DFT results

* HoP3O9 (Cc): HSE06 (remark: 4f levels left out) calculated direct band gap 7.69 eV